DFT (r2SCAN) predicts that Cu3Sn4O12 (space group Im-3, cubic) has a nearest neighbours (Cu–O) of 1.87 Å and a nearest neighbours (Sn–O) of 2.06 Å.

DFT (r2SCAN) gives Ti4FeRh (space group P4/mmm) a net magnetic moment of 0.03 μB/atom.

DFT (r2SCAN) predicts that Ni2PtCu5 (space group I4/mmm, tetragonal) has a plasma frequency of 4.60 eV, a rms Fermi velocity of 4.45 ×10⁵ m/s, a resistivity times mean free path of 12.0 ×10⁻¹⁶ Ω m², a lowest plasma frequency of 4.25 eV, a highest plasma frequency of 4.76 eV and a resistivity times mean free path along best axis of 11.0 ×10⁻¹⁶ Ω m².

DFT (r2SCAN) gives SrCoOSe (space group P6_3mc, hexagonal) a largest spin moment within a sphere of 2.17 μB and a best other order less best altermagnet of -22 meV per magnetic atom.